Q: What does r2SCAN+rVV10 give for CdBeTe₂ (P4₁2₁2, #92)?
A: The ρ_calc is 5.39 g cm⁻³, the energy above the convex hull of competing phases is 83 meV/atom and the cohesive energy Ec is 2.96 eV atom⁻¹.

Q: What does r2SCAN meta-GGA give for La₆Nd₄Ir₂₃ (C2/m, #12)?
A: The K0 is 192 GPa.

Q: What does r2SCAN meta-GGA give for RhIrPt (P-3m1, #164)?
A: The total magnetic moment per atom is 0.0 Bohr magnetons per atom.

Task: estimate the r2SCAN meta-GGA result for zirconium pyroarsenate (P-1, #2).
Answer: enthalpy of formation -2.0 eV atom⁻¹

Task: estimate the band alignment in G0W0 (on r2SCAN's bands) result for the (20-1) facet of Rb₄Y₂CdHfO₈ (C2/m, #12) (remark: about 2.6 eV less on a face of like energy).
Answer: IP (G0W0, most stable surface) 4.95 eV and G0W0 electron affinity -0.09 eV

Q: What does r2SCAN+rVV10 give for Al3AsS3 (Pmn21)?
A: The K0 is 43 GPa.

Q: What does r2SCAN+U ΔSCF, scaled to measurement give for calcium magnesium nitride (P-3m1, #164)?
A: The estimated lowest 4f→5d absorption energy of Ce³⁺ is 1.92 eV.

Task: estimate the r2SCAN+rVV10 result for TlIn(BO₃)₂ (R-3, #148).
Answer: splitting between the lowest and next conduction bands at the conduction band minimum 4.06 eV, smallest separation ΔE_min to the next band for near-edge hole states 0.35 eV, smallest principal effective mass of holes 1.30 m_0, highest hole effective mass in any crystal direction 3.08 m_0, magnitude of the exchange splitting of the valence band edge 0.00 eV and splitting between the top two valence bands at the VBM 0.66 eV

Q: What does r2SCAN meta-GGA give for Ag₈Au₂Te₅Br₃₀ (P-1, #2)?
A: The enthalpy of formation is -0.4 eV atom⁻¹.

Q: What does r2SCAN meta-GGA give for Cu₃HfTa₃O₁₂ (R3, #146)?
A: The ρ_calc is 8.34 g cm⁻³, the energy above the convex hull of competing phases is 92 meV/atom and the cohesive energy Ec is 6.42 eV atom⁻¹.

Q: What does the study of a defect (r2SCAN+rVV10, against HSE06's band edges) give for interstitial H (Hᵢ) in Mg₂BePCl₃ (P-3m1, #164)?
A: The defect formation energy (DFE) with EF at the center of the band gap, under defect-favoring growth conditions is 2.15 eV.

Task: estimate the r2SCAN meta-GGA result for Pb₃GeO₅ (Pmc2₁, #26).
Answer: modulus of rigidity (G) 32 GPa and Young's modulus (Y) 75 GPa

Q: What does HSE06 hybrid DFT give for strontium metatantalate (P4/m, #83)?
A: The total magnetic moment per atom is 0.0 Bohr magnetons per atom.

Task: estimate the r2SCAN+rVV10 result for YThAsO₂ (C2/m, #12).
Answer: total magnetic moment per atom 0.0 Bohr magnetons per atom

Task: estimate the r2SCAN meta-GGA result for SrRhPtSi (Cmcm).
Answer: enthalpy of formation -1.1 eV atom⁻¹

Q: What does r2SCAN+rVV10 give for MnAt₂ (P-3m1, #164)?
A: The maximum on-site magnetic moment is 4.56 μ_B, the μ0M is 0.00 T and the ferromagnetic stabilization energy relative to the lowest competing magnetic order is -6 meV per magnetic atom.

Q: What does r2SCAN meta-GGA give for Ba₂BiAlO₆ (Fm-3m, #225)?
A: The modulus of rigidity (G) is 94 GPa and the Young's modulus (Y) is 231 GPa.

Task: estimate the rev-vdW-DF2 result for CaAc2ZrTe6 (P21/c).
Answer: enthalpy of formation -1.4 eV atom⁻¹

Q: What does evGW0 give for B₂AsP (I-42d, #122)?
A: The calculated bandgap is 2.1 eV.

Task: estimate the r2SCAN+rVV10 result for Ge₂NbOF₇ (P2₁, #4).
Answer: calculated bandgap 3.7 eV

Task: estimate the HSE06 hybrid DFT result for ZnInGaP₄H₄ (I-4, #82).
Answer: calculated bandgap 2.8 eV

Q: What does HSE06 hybrid DFT give for Co3CuGa4 (R3)?
A: The calculated bandgap is 0.0 eV.

Q: What does r2SCANh give for Cu16Si7As2Se23 (P1)?
A: The calculated bandgap is 0.1 eV.

Task: estimate the r2SCAN meta-GGA result for ScGe₅ (Cmcm, #63) (spin polarization neglected).
Answer: ρ_calc 6.00 g cm⁻³, cohesive energy Ec 4.01 eV atom⁻¹ and DOS(EF) 0.385 per eV per atom